Computed values

[r²SCAN+rVV10] C5H3BrO2 [No. 14]: mean Bader basin volume (C) = 9.4 Å³, mean Bader basin volume (H) = 5.7 Å³, mean Bader basin volume (O) = 16.1 Å³, mean Bader basin volume (Br) = 33.0 Å³
[r2SCAN meta-GGA] BPSi2 [No. 122]: shear modulus = 106 GPa, Young's modulus = 247 GPa, Poisson ratio = 0.17, density = 2.67 g/cm³, hydrostatic bulk modulus = 126 GPa, universal anisotropy index = 0.23
[r²SCAN shifted to the HSE06 gap] KPO2NH [R-3]: refractive index at 589 nm (across c) = 1.60, refractive index at 589 nm (along c) = 1.62
[r²SCAN+rVV10] DyK3Pm2Se6 [No. 12]: nearest neighbours (Dy–Se) = 2.88 Å, nearest neighbours (Pm–Se) = 2.94 Å, nearest neighbours (K–Se) = 3.27 Å